Task: estimate the RPBE result for TiMoN2 (titanium molybdenum nitride) (P4/mmm, No. 123).
Answer: volume 10.1 Å³ per atom

Task: estimate the r2SCAN+D3(BJ) result for NbMo3S8 (Imm2) (+2.4% biaxial strain in the (010) plane) (remark: doubtful).
Answer: density of states within about 0.4 eV of the Fermi level 0.220 states/eV per atom